DFT results

Within PBEsol on r2SCAN+rVV10 geometries, PrScO3 perovskite (relaxed to zero stress, Pnma symmetry, referred to the pseudocubic cell with a ≤ b ≤ c) (remark: not checked against measurements) is found to have an average Born effective charge of Pr along the a axis of 3.72 e, a ⟨Z*_bb⟩ of Pr of 4.16 e, a ⟨Z*_cc⟩ of Pr of 4.16 e, an average Born effective charge of Sc along the a axis of 4.03 e, a ⟨Z*_bb⟩ of Sc of 4.06 e and a ⟨Z*_cc⟩ of Sc of 4.06 e.
PrAlO3 perovskite (SG R-3c, σ_ij = 0, pseudocubic a ≤ b ≤ c) was studied in PBEsol on r2SCAN+rVV10 geometries (remark: not checked against measurements), where its average Born effective charge of Pr along the a axis equals 4.30 e, its ⟨Z*_bb⟩ of Pr equals 4.31 e, its ⟨Z*_cc⟩ of Pr equals 4.31 e, its average Born effective charge of Al along the a axis equals 2.92 e, its ⟨Z*_bb⟩ of Al equals 2.92 e and its ⟨Z*_cc⟩ of Al equals 2.92 e.